DFT results

SiN(C(CH3)(NCH3))(CH3) adsorbed on Si-terminated IrSi(011) (axes b < a < c)
functional: r2SCAN+rVV10//rev-vdW-DF2
remark: the same calculation in rev-vdW-DF2 missed its lab check
formation energy (against CH4(g), NH3(g), SiH4(g) and H2(g)): 1.74 eV

fluorine interstitial defect in a-In-Zn-O, In/Zn = 2/1, fluoride site at q = -1, bond lengths F–Zn 2.04 and 2.26 Å, F–In 2.25 Å, E<sub>F</sub> at the CBM, referenced to ½F<sub>2</sub>
functional: DD-PBE0
remark: a learned potential made the glass; not checked against measurements; one site in one model
formation energy (charge -1): -3.01 eV

interstitial O in amorphous InGaZnO4 of low density (5.53 g/cm³), at a site where it rests at charge 0 as a peroxide ion, with O bonded to Zn at 1.98 Å, In at 2.17 Å, and O bonded to Ga at 1.99 Å, Zn at 2.05 Å, In at 2.57 Å, Fermi level at the conduction band minimum, against ½O2
functional: DD-PBE0
remark: a learned potential made the glass; not checked against measurements, and a related check on crystals missed; one site in one model
formation energy (charge 0): 1.00 eV
formation energy (charge -2): -1.69 eV

Ta(N(CH3)2)5(NH) adsorbed on N-terminated ε-TaN(10-11)
functional: rev-vdW-DF2
remark: this method missed its lab check
formation energy (against Ta(s), CH4(g), NH3(g) and H2(g)): 4.89 eV

CHOH adsorbed on Si-terminated NiSi2(111)
functional: rev-vdW-DF2
remark: this method missed its lab check
formation energy (against CH4(g), H2O(g) and H2(g)): 1.93 eV

a-InGaZnO (In:Ga:Zn = 1:1:4) with one O atom replaced by N, oxygen position formerly bound to gallium (1.82 Å) and zinc (1.90, 1.94 Å), electron chemical potential at the CBM, atomic references ½N<sub>2</sub> and ½O<sub>2</sub>
functional: HSE06
remark: a learned potential made the glass; not checked against measurements, and a related check on crystals missed; a single hole may be bound too weakly; one site in one model
formation energy (charge 0): 4.51 eV

Ru(PF<sub>2</sub>)<sub>2</sub>(PF<sub>3</sub>)<sub>2</sub> on the (0001) surface of ruthenium
functional: optB88-vdW//rev-vdW-DF2
remark: the same calculation in rev-vdW-DF2 missed its lab check
formation energy (against Ru(s), HF(g), PH3(g) and H2(g)): -11.03 eV

CH3CHOH adsorbed on Ir(111)
functional: optB88-vdW//rev-vdW-DF2
remark: the same calculation in rev-vdW-DF2 missed its lab check
formation energy (against CH4(g), H2O(g) and H2(g)): 1.12 eV

SiH<sub>3</sub> on Cl/Mo(110) at an Cl precoverage of 8.9 atoms/nm², 1.12 nm² surface supercell
functional: rev-vdW-DF2
remark: this method missed its lab check on clean surfaces; the layer rearranges into a higher form than its reference, and a lower one may exist
formation energy (against SiH4(g) and H2(g)): 0.15 eV
change in adsorption energy from the clean surface (positive if weaker): 2.26 eV

SiH<sub>3</sub>(ads) on the mixed Si–Ti termination of C54-TiSi<sub>2</sub>(131) (unit cell edges a < b < c)
functional: RPBE//rev-vdW-DF2
remark: the same calculation in rev-vdW-DF2 missed its lab check
formation energy (against SiH4(g) and H2(g)): -0.91 eV

interstitial molecular N<sub>2</sub> in amorphous In-Ga-Zn-O with In:Ga:Zn of 3:2:1, void-adjacent site where it sits as molecular N<sub>2</sub> in charge state 0, neither N bonded to a metal, E<sub>F</sub> at the CBM, relative to N<sub>2</sub> gas
functional: HSE06 (relaxed in HSE06)
remark: a learned potential made the glass; not checked against measurements; without dispersion; one site in one model
formation energy (charge 0): 1.64 eV

interstitial O near the interface of Si4O5N2 on Si(001), 1.0 Å into the Si from interface 2, bonded to 2 Si at charge 0, Fermi level at the VBM of Si, against O2 molecules
functional: HSE06
remark: one site in one model; not checked against measurements
formation energy (charge 0): -4.00 eV